Within r²SCAN+rVV10, AlEt3 adsorbed on TiN(111), with a full layer of O in the places of the next N (coverage 1.08 per nm², intact) (remark: an idealized termination; a bond of the surface opens) is found to have a shortest C-Ti bond length between adsorbate and surface of 2.15 Å, a shortest H-Ti bond length between adsorbate and surface of 2.13 Å, a shortest Al-O bond length between adsorbate and surface of 1.89 Å, a largest Al-C bond length change, adsorbed minus free molecule of 0.350 Å and a largest C-H bond length change, adsorbed minus free molecule of 0.019 Å.

CF<sub>2</sub> on fluorinated TiO<sub>2</sub>(101) (anatase) carrying 5.2 terminal F and 5.2 bridging F per square nanometre (non-dissociative adsorption, θ = 0.86 nm⁻²) was studied in r²SCAN+rVV10 (remark: at best metastable, as a reacted form is lower in r2SCAN+rVV10), where its shortest C-Ti bond length between adsorbate and surface equals 2.38 Å and its largest C-F bond length change, adsorbed minus free molecule equals -0.032 Å.

C2H5 adsorbed on Si/Ti-terminated Ti5Si3(0001) was studied in rev-vdW-DF2 (remark: the program warned about an electronic state), where its minimum adsorbate–surface C–Ti distance equals 2.33 Å, its minimum adsorbate–surface H–Ti distance equals 2.01 Å, its longest C-H bond length in the adsorbate equals 1.14 Å and its adsorbate C–C bond length equals 1.54 Å.

the Ti(C<sub>6</sub>H<sub>6</sub>)<sub>2</sub> adsorbate on the Si termination of TiSi(210) (axis convention b < c < a) was studied in rev-vdW-DF2, where its minimum adsorbate–surface C–Ti distance equals 2.47 Å, its longest Ti-C bond length in the adsorbate equals 2.28 Å and its longest intra-adsorbate C-C bond length equals 1.45 Å.